monoclinic MoPt₂Se₅Te [Cm, no. 8], +1.5% uniaxial strain along [010] / rev-vdW-DF2 / volume: 23.1 Å³ per atom
tetragonal NiPd₂Fe [P4/mmm, no. 123], +2% biaxial strain in the (001) plane / DFT-r2SCAN / volume: 13.4 Å³ per atom